DFT results

We ran RPBE at r²SCAN's lattice on C on N's site next to Si on Al's site in wurtzite AlN (space group P63mc) (charge +1, Cs symmetry) and found that its d(C–Si) at the defect is 1.821 Å and its mean Si–N distance (defect Si to 3 N neighbours) is 1.788 Å.